Simulation summary

bare Cu(100), etch step SF6(g) → 2 F (each on 2 Cu) + SF4 (on 1 Cu), where the SF4 is held only through its F, with no bond from its S to the surface (SF6 breaking its S-F bond), 1.01 nm² cell by r²SCAN+rVV10 (remark: a structure isn't fully relaxed) -> Bader charge of the reacting Cu atom at the transition state 0.10 e, Bader charge of the reacting S atom at the transition state 3.31 e, Bader charge of the reacting F atom at the transition state -0.61 e